Compound & Space group & Functional & Result \\
\hline
ScRuIr$_2$B & No. 123 & r²SCAN & real relative permittivity (n² − k²) at 633 nm 17; imaginary part of the relative permittivity at 633 nm 14 \\
SmZn$_3$P$_3$ & No. 194 & r²SCAN & average QTAIM charge of Sm 1.73 e; average QTAIM charge of Zn 0.66 e; average QTAIM charge of P -1.24 e \\